Computed values

Li-doped Cu2O (10^18.5 cm⁻³) grown at 750 °C with an anion share of 1
functional: HSE06 defect energies in mass-action equilibrium
log10(compensating charge concentration [cm^-3]): 12.87

WS2, doped with 10^15.6 cm⁻³ Ta, grown at 900 °C with anion share 0
functional: VASP (PBEsol)
remark: an upper limit
log10(compensating charge concentration [cm^-3]): 12

WSe2, doped with 10^19.4 cm⁻³ Ta, grown at 1100 °C with anion share 0.6
functional: VASP (PBEsol with hybrid band edges)
remark: an upper limit
log10(compensating charge concentration [cm^-3]): 12

Tl-doped SnSe (10^18.44 cm⁻³) grown at 250 °C with an anion share of 1
functional: VASP (PBEsol with hybrid band edges)
remark: an upper limit
log10(compensating charge concentration [cm^-3]): 12

Ge:Ga ([Ga] = 10^19.5 cm⁻³) grown at 600 °C
functional: VASP (PBEsol with hybrid band edges)
remark: an upper limit
log10(compensating charge concentration [cm^-3]): 12

solid solution of 10% Si in Ge grown at 800 °C and containing 10^20.1 Ga dopant atoms per cm³
functional: HSE with exchange set by host (25% Si, 33% Ge)
remark: an upper limit
log10(compensating charge concentration [cm^-3]): 12

4H-SiC, doped with 10^17.8 cm⁻³ Al, grown at 1500 °C with anion share 1 and 10^−1 bar of hydrogen, annealed at 1200 °C
functional: VASP (PBEsol)
remark: hydrogen from H2 or its compound with the anion, whichever gives it the lower chemical potential; an upper limit
log10(compensating charge concentration [cm^-3]): 12

675 °C-annealed MoS2 with a WS2 content of 5% and tantalum doping of 10^16.8 cm⁻³ (growth conditions: 950 °C, anion share 1, 10^−4 bar hydrogen)
functional: our DFT code (r2SCAN)
remark: hydrogen from H2 or its compound with the anion, whichever gives it the lower chemical potential; an upper limit
log10(compensating charge concentration [cm^-3]): 12

GeO2 doped to 10^15 cm⁻³ with aluminum, grown at 950 °C in 10^0 bar of hydrogen with the anion chemical potential a fraction 1 of the way from the anion-poor to the anion-rich limit, and subsequently annealed at 950 °C
functional: HSE (33% exact exchange) defect energies in mass-action equations
remark: hydrogen from H2 or its compound with the anion, whichever gives it the lower chemical potential; an upper limit
log10(compensating charge concentration [cm^-3]): 12

Nb-doped MoSe2 (10^20.67 cm⁻³) grown at 1100 °C with an anion share of 1
functional: VASP (PBEsol with hybrid band edges)
remark: an upper limit
log10(compensating charge concentration [cm^-3]): 12

675 °C-annealed MoS2 with a WS2 content of 30% and tantalum doping of 10^20.7 cm⁻³ (growth conditions: 1100 °C, anion share 1, 10^−4 bar hydrogen)
functional: our DFT code (r2SCAN)
remark: hydrogen from H2 or its compound with the anion, whichever gives it the lower chemical potential; an upper limit
log10(compensating charge concentration [cm^-3]): 12

Na-doped SnS (10^18.2 cm⁻³) grown at 275 °C with an anion share of 1
functional: HSE (33% exact exchange) defect energies in mass action
remark: an upper limit
log10(compensating charge concentration [cm^-3]): 12

B-doped diamond (C) grown at 1700 °C with a dopant concentration of 10^20.15 cm⁻³
functional: our DFT code (r2SCAN)
remark: an upper limit
log10(compensating charge concentration [cm^-3]): 12